DFT results

formula & space group & case & theory & result \\
\hline
orthorhombic Ni2 Pb1 V1 & No. 65 & - & r2SCAN meta-GGA & average volume per atom 17 Å³/atom \\
hexagonal H1 O2 Rh1 & No. 186 & NM calculation & r2SCAN+rVV10 & enthalpy of formation -1.0 eV/atom \\